Simulation summary

CuAu-ordered In0.5Ga0.5Sb, Ru-for-Ga substitution, 1 in 8
functional: hybrid DFT (HSE06)
calculated gap between filled and empty levels: 0.000 eV
net spin moment of the cell: 0.998 μB
largest spin moment on one atom: 0.045 μB

Si5CGe4 [Cm, monoclinic], neutral antisite C on the Si sublattice (next to 2 C), 30-atom cell
functional: DFT (PBE)
remark: doubtful
calculated gap between filled and empty levels: 0.000 eV

BiTeCl [P6_3mc, hexagonal], neutral Te vacancy, under +1.6% of biaxial strain in the (0001) plane (on the ordered crystal's own axes), 24-atom cell
functional: hybrid DFT (HSE06)
calculated gap between filled and empty levels: 1.146 eV

PbS2 [I4/mcm]
functional: DFT (PBEsol)
calculated gap between filled and empty levels: 0.000 eV

Ga5As4Sb [Cm], neutral Ga vacancy (site 3 of 5), 30-atom cell
functional: HSE03
remark: doubtful: the step to a band edge, which was taken from another method's bands, may not hold here
calculated gap between filled and empty levels: 0.000 eV

Al6N5P [Cm], neutral Al vacancy (site 2 of 6), 36-atom cell
functional: HSE06@PBE
calculated gap between filled and empty levels: 1.362 eV
net spin moment of the cell: 1 μB
largest spin moment on one atom: 0.217 μB

Ba2Sn [Pnma, orthorhombic], Cd-for-Sn substitution, 1 in 8
functional: DFT (PBEsol)
remark: doubtful: the moment doesn't fit the electron count, so bands are partly filled on this k-mesh
calculated gap between filled and empty levels: 0.000 eV

WMoS3Se [P3m1, trigonal], Bi-for-Mo substitution, 25% Bi
functional: r2SCAN+D3(BJ)-ATM
calculated gap between filled and empty levels: 0.000 eV

ordered SnSe0.5Te0.5 [R-3m, rhombohedral], Bi-for-Se substitution, 1 in 7
functional: DFT (LDA)
calculated gap between filled and empty levels: 0.000 eV

CuInSe2 [P-4m2, tetragonal], neutral O interstitial, 32-atom cell
functional: r2SCAN+D4
calculated gap between filled and empty levels: 0.104 eV

Pb4SSeTe2 [R3m], Al substituting for Pb (next to 3 Se and 3 Te), 25% Al
functional: DFT (LDA)
calculated gap between filled and empty levels: 0.000 eV

BaCu2Se2 [I4/mmm, tetragonal], As-for-Se substitution, 1 in 10
functional: DFT (PBEsol)
calculated gap between filled and empty levels: 0.000 eV

GaAl6As7 [Cm, monoclinic], neutral As vacancy (site 3 of 7), 42-atom cell
functional: DFT (PBE)
calculated gap between filled and empty levels: 0.000 eV

AlIn3P2AsSb [Pm, monoclinic], Zn-for-In substitution (next to 1 As, 1 P and 2 Sb), 8.33% Zn
functional: WC
calculated gap between filled and empty levels: 0.000 eV

B2SbAs [P-4m2, tetragonal], neutral antisite As on the B sublattice, 32-atom cell
functional: DFT (PBEsol)
calculated gap between filled and empty levels: 0.000 eV

zinc-blende InSb [F-43m], neutral In vacancy, 32-atom cell
functional: LAK
remark: doubtful: the moment doesn't fit the electron count, so bands are partly filled on this k-mesh
calculated gap between filled and empty levels: 0.000 eV